RhNi in I41/amd, (100) surface, 5.4 Å film; mBEEF; density of states within about 0.2 eV of the Fermi energy: 1.081 states/eV per atom; DOS spin polarization near EF: -29.46 %; maximum local spin moment: 1.043 μ_B
AgIn₅ in P4/mmm, #123, Mg atom occupying an In lattice site (Mg_In) (site 3 of 3), 1 in every 20 substituted; vdW-DF2 (remark: doubtful: it includes the strain energy of another functional's geometry); ΔE_sub: -0.34 eV
Rb2NiBr4Cl2 in I4/mmm, (101) surface, 17.3 Å film; r2SCAN+rVV10; E_vac − E_CBM: 5.92 eV
MoIr₃ in P6₃/mmc, #194, Zr atom occupying an Ir lattice site (Zr_Ir), 8.33% Zr doping; mBEEF; density of states within about 0.4 eV of the Fermi energy: 0.659 states/eV per atom
CuAsO₄ in C2/c, #15, N atom occupying an O lattice site (N_O) (site 2 of 2), 3.12% N doping; DFT (PBEsol); M_tot per cell: 1 μ_B; maximum local spin moment: 0.625 μ_B
ScIrCoB₂ in I4̄m2, #119, neutral missing Co atom (v_Co), 25-atom host supercell; OFR2; density of states within about 0.4 eV of the Fermi energy: 0.439 states/eV per atom
TaNbCo₅Ni in P4/mmm, #123, Fe atom occupying a Co lattice site (Fe_Co) (next to 8 Co and 4 Nb), 1 in every 20 substituted; DFT (PBEsol); ΔE_sub: 0.26 eV
Mg₂BiPO₆ in Cmcm, #63, S atom occupying an O lattice site (S_O) (4-fold site), 1 in every 24 substituted; hybrid DFT (HSE06); computed largest gap near EF: 4.196 eV; computed E_gap (HOMO-LUMO): 4.196 eV
LaInF₆ in Fm3̄m, #225, S atom occupying a F lattice site (S_F), 1 in every 24 substituted; hybrid DFT (HSE06) (remark: doubtful: it includes the strain energy of another functional's geometry); ΔE_sub: 5.20 eV
Ta₄Co₃Ru₅Al₄ in P4̄3m, #215; DFT (PBEsol); mass per unit volume: 11.35 g/cc; mean NN distance: 2.609 Å; length of lattice vector a: 6.051 Å; average distance from Co to its 8 nearest neighbors: 2.613 Å; average distance from Ru to its 8 nearest neighbors: 2.624 Å
Mg3Y3RhPd2 in P-62m, (10-10) surface, 12.6 Å film; PBEsol+DMFT; largest lasting magnetic moment of any d shell in the paramagnetic regime: 0.013 μ_B; largest equal-time local magnetic moment of any d shell: 1.009 μ_B; quasiparticle mass enhancement 1/Z: 1.006
SrAlGaS₄ in I222, #23; PET-OMat-S (machine-learned potential); Voigt–Reuss–Hill shear modulus: 20.88 GPa; isotropic Young's modulus in the Voigt–Reuss–Hill (VRH) scheme: 52.42 GPa; largest normal-mode wavenumber at the simulation cell's Brillouin-zone center: 456.1 cm-1; E_mix (ref. SrAl₂S₄ and SrGa₂S₄, both I422): 0.553 meV/atom; νH: 0.255; longitudinal sound speed in the polycrystalline material: 4.548 km/s
HfZrTiNi₄As₄ in Pm, #6; SevenNet-0 (machine-learned potential); ΔHf: -0.77 eV/atom
Sc₂Rh₄Cu₂B in I4/mmm, #139, Ga atom occupying a B lattice site (Ga_B), 1 in every 4 substituted; HISS; density of states within about 0.4 eV of the Fermi energy: 0.181 states/eV per atom
ordered Si₀.₅Ge₀.₅ in P4̄m2, #115; evGW0@PBEsol; computed largest gap near EF: 0.623 eV; computed E_gap (HOMO-LUMO): 0.623 eV [experimental value: Si0.5Ge0.5 (alloy, amorphous): optical gap 1.45 eV (film, hydrogenated a-Si,Ge:H, about 50 at.% Ge, glow discharge, Tauc plot)]
Co₂Si in Pnma, #62, Zn atom occupying a Co lattice site (Zn_Co) (site 2 of 2), 1 in every 16 substituted; HSEsol; density of states within about 0.4 eV of the Fermi energy: 0.236 states/eV per atom; DOS spin polarization near EF: 5.04 %; M_tot per cell: 14.22 μ_B; maximum local spin moment: 1.612 μ_B
Ag₂SbAlS₄ in P1, #1; DFT (r2SCAN); computed largest gap near EF: 1.297 eV; computed E_gap (HOMO-LUMO): 1.297 eV
MgYAl (101̄0) surface in P6₃/mmc, #194, 17.4 Å slab; DFT (LDA); computed bandgap energy: 0.00 eV
CoNiCu₃ (110) surface in I4mm, #107, 7.0 Å slab; DFT (r2SCAN); work function Φ: 4.56 eV
Sc₅Co₄Ga in P4/mmm, #123; DFT (r2SCAN); ΔHf: -0.42 eV/atom
Nb₃Al₂C in P4₁32, #213, P atom occupying a C lattice site (P_C), 1 in every 4 substituted; MS-PBEl; ΔE_sub: 0.19 eV
HfCu₂In, (110)-cut slab, approx. thickness 9 Å, Co instead of the outermost Cu; DFT (PBEsol); mean NN distance: 2.574 Å; vertical height h between the lowest and highest atoms: 7.144 Å; substituent–host nearest-neighbor distance in the film: 2.448 Å
ZrTiCoPd in P4mm, (110) surface, 8.3 Å film; DFT (PBEsol); surface energy: 1.83 J/m^2
ordered TiIn₀.₅Ga₀.₅ in P4/mmm, #123; r2SCAN+D3(BJ); volume per atom: 16.8 Å^3/atom